Computed values

Crystal & Space group & Case & Theory & Remark & Result \\
\hline
cubic diamond (C) & - & C$_{\mathrm{i}}$–O$_{\mathrm{C}}$ pair & DFT-HSE06 & shallow levels aren't counted & only stable charge state 0 e \\
Zr6SiSb2 & P-62m & - & DFT-r2SCAN & - & density of states at the Fermi level with spin-orbit coupling 0.31 per eV per atom \\
Y3ONS2 & C2/m & Y vacancy, site 4i at 0.2 0 0.67 & DD-RSH-CAM & - & E(3+/2+) - E$_{VBM}$ 0.86 eV; E$_{CBM}$ - E(3+/2+) 2.95 eV; E(2+/+) - E$_{VBM}$ 1.18 eV; E$_{CBM}$ - E(2+/+) 2.62 eV; E(+/0) - E$_{VBM}$ 1.79 eV; E$_{CBM}$ - E(+/0) 2.02 eV \\
AlSbO3 & R-3 & - & r²SCAN+rVV10 & - & monolayer electron affinity χ 1.27 eV; monolayer thickness t (top to bottom atomic plane) 4.01 Å; strain ε of the layer when freed from the bulk 0.0 %; basal spacing of the crystal 6.77 Å; shortest distance between atoms in adjacent layers 3.94 Å \\
Ca$_{2}$BN$_{2}$F(100) slab & Pnma & Ca termination above F, from the bulk band edges & DFT-HSE06 & - & IP 3.63 eV \\
Ge$_{2}$SeS & Pmc2$_{1}$ & - & r²SCAN+rVV10 & - & cell volume per atom 22.4 Å³ per atom \\
CmPt$_{2}$(311) slab & Fd-3m & a half layer of Pt termination above Cm & DFT-r2SCAN & - & half the trace of the surface stress tensor (tensile positive) 1.5 N/m \\
Pb$_{4}$Bi$_{2}$S$_{7}$ & R-3m & - & DFT-HSE06 & - & calculated E$_{g}$ (monolayer) 1.03 eV \\
scheelite-type YVO$_{4}$ & - & H$_{\mathrm{i}}$ center, in the growth that favours it most & r²SCAN with HSE06 band edges & - & formation energy (E$_{F}$ = E$_{g}$/2) 0.44 eV \\
beta-Ga$_{2}$O$_{3}$ & C2/m & Al$_{\mathrm{Ga}}$ center, site 4i at 0.09 0 0.29, in the growth that favours it most & r²SCAN with HSE06 band edges & - & formation energy (E$_{F}$ = E$_{g}$/2) 0.01 eV \\
Bi$_{4}$Se$_{3}$S$_{3}$ & Pmc2$_{1}$ & Vac$_{\mathrm{S}}$ center, site 2b at 0.5 0.45 0.27, in the growth that favours it most & r²SCAN+rVV10 with HSE06 band edges & further charges may be stable & E$_{f}$(q = +2, E$_{F}$ = E$_{VBM}$) -1.55 eV; E$_{f}$(q = 0, E$_{F}$ = E$_{VBM}$) 1.11 eV \\
alpha-GeSe & - & Ge$_{\mathrm{Se}}$ center & r²SCAN+rVV10 with HSE06 band edges & further charges may be stable & E(0/2-) - E$_{VBM}$ 0.54 eV; E$_{CBM}$ - E(0/2-) 0.82 eV \\